Computed values

| Formula | Space group | System | Method | Remark | Result | experimental value |
|---|---|---|---|---|---|---|
| monoclinic Ga2AlAsTe3 | Cm | neutral V_{Al} center, Al-rich | r2SCAN | - | E_form 1.82 eV | - |
| rhombohedral CdTi(BO3)2 | R-3 | - | HSE06 | - | ΔE_f -2.47 eV per atom | - |
| Ti2Rh5Al | Pbam | dilute Ag solute | r2SCAN | - | enthalpy of solution of Ag 0.65 eV; enthalpy of solution of Ag at saturation 0.65 eV; misfit volume of Ag 3.3 Å^3 | - |
| hcp titanium | - | - | r2SCAN | - | bulk elastic modulus 118 GPa | bulk modulus 105.1 GPa (isothermal) |
| CaPd2Cu3 | P6/mmm | - | r2SCAN | - | ΔE_f -0.35 eV per atom | - |
| hexagonal Ba5Ga5Pb | P-6m2 | - | r2SCAN | - | net magnetic moment μ 0.00 μB per atom | - |
| Ti4C3 | C2/m | (20-1) surface | r2SCAN | - | work function φ 4.19 eV | - |
| rhombohedral Sc4Sb3S | R-3m | - | r2SCAN+rVV10 | - | bulk elastic modulus 78 GPa | - |
| tetragonal Ag7CuZn16Ga8S32 | I-42m | - | r2SCANh | - | ΔE_f -0.85 eV per atom | - |
| orthorhombic HgSnSe | Cmme | - | HSE06+D3 | - | mean atomic volume 25.2 Å3/atom | - |
| AgCuZnGeTe4 | I-4 | (110) surface | r2SCAN | on (110), nearest to Ge | activation barrier E_a for dissociative adsorption of H2(g) calculated with the r2SCAN functional 0.74 eV | - |
| orthorhombic Ru5Rh3 | Pmm2 | isolated Cu solute atom | r2SCAN | - | enthalpy of solution of Cu 0.36 eV; enthalpy of solution of Cu at saturation 0.36 eV; misfit volume of Cu -1.2 Å^3; solution enthalpy difference (at saturation minus from the element) 0.00 eV | - |
| tetragonal TiAuGa2 (212) | P4/mmm | - | r2SCAN | - | work function φ 4.38 eV | - |
| cubic silver phosphate | P-43n | - | r2SCAN+rVV10 | - | net magnetic moment μ 0.00 μB per atom | - |
| rhombohedral scandium oxide (0001) | R-3c | on: cation | r2SCAN | - | NH3 adsorption energy (ΔE_ads) at a cationic metal or metalloid center -1.38 eV | - |
| tetragonal Rb2Cu2ZrS4 | P42/mcm | - | r2SCAN+rVV10 | - | rigidity modulus 22 GPa; Young's modulus of elasticity 55 GPa | - |
| tetragonal Rh3ZnAl2 | P4/mmm | - | r2SCAN | - | bulk elastic modulus 209 GPa | - |
| Co2P | Pnma | no spin | r2SCAN | - | ΔE_f -0.36 eV per atom | Co2P (Pnma): formation enthalpy -45 kcal/mol (298 K) |
| tetragonal ZnAl2SiN4 | I-42m | - | r2SCAN+rVV10 | - | crystallographic density D_x 4.11 g cm⁻³; decomposition energy ΔE_d (compound minus competing phases) 8 meV atom⁻¹; E_coh 5.49 eV per atom | - |
| monoclinic LaBi3O4Br4 (001) | C2/m | slab: large | the study of adsorption in HSE06+D4 (starting from r2SCAN+rVV10's structures) | - | ΔE_ads(CO) at the HSE06-D4 level -0.34 eV | - |
| orthorhombic lithium cadmium vanadate (100) | Cmcm | - | r2SCAN+U | - | surface energy per unit area 0.74 J/m^2 | - |
| tetragonal Tl2Hg5Te8 (101) | I-4m2 | - | r2SCAN+rVV10 | - | surface energy per unit area 0.28 J/m^2 | - |
| trigonal Mn4RuGe3 | P-31m | - | r2SCAN | - | rigidity modulus 56 GPa; Young's modulus of elasticity 146 GPa | - |
| tetragonal Nb3Mo2Ru (103) | P4/mmm | - | r2SCAN | - | work function φ 4.49 eV | - |